Simulation summary

- ordered Al0.5Ga0.5Pd [Cmcm, #63], cell parameters taken from MgPd2Ga: r²SCAN electron-phonon coupling constant λ 0.945, electrons' mean free path at 300 K 4.617 nm
- ordered Sn0.25Ge1.75C [P3m1, #156], +0.5% [11-20] uniaxial strain: PBEsol+SOC density of states within about 0.4 eV of the Fermi level 0.156 states/eV per atom
- BaCaBiTaO6 [Cm, #8]: r2SCAN+rVV10 hole mass (harmonic mean over directions) 0.597 m_e
- WRu4Al3 [Pmmm, #47]: SevenNet-0 (machine-learned potential) bulk modulus 244 GPa